Q: What does r2SCAN+rVV10 with HSE06 band edges give for LiCl(100) on cubic C(100), coincidence cell 2?
A: The valence offset (film less substrate) is -1.67 eV and the conduction offset (film less substrate) is 0.919 eV.